DFT results

## 3-atom tin nucleus on the clean AlN(101̄0) surface, most favorable adsorption geometry found, cluster unreacted with the surface
GGA-PBEsol results
remark: the same calculation in r2SCAN+rVV10 missed its lab check
E_b = [n E_adatom/slab − E_cluster/slab − (n − 1) E_slab]/n: 0.47 eV
energy cost of splitting off one atom as an isolated adatom: 0.94 eV

## Al2O3 on Al0.25Ga0.75N(0001), mean line of the regular Al atoms inside the amorphous Al2O3 in a stack
PBEsol ΔSCF on HSE06 geometries results
remark: one small model of the interface; the glass has partly ordered; the frozen core made Al's shifts 12% off in test molecules; includes this model's interface dipole
Al 2p CLS vs. mean BE inside Al₀.₂₅Ga₀.₇₅N: 1.19 eV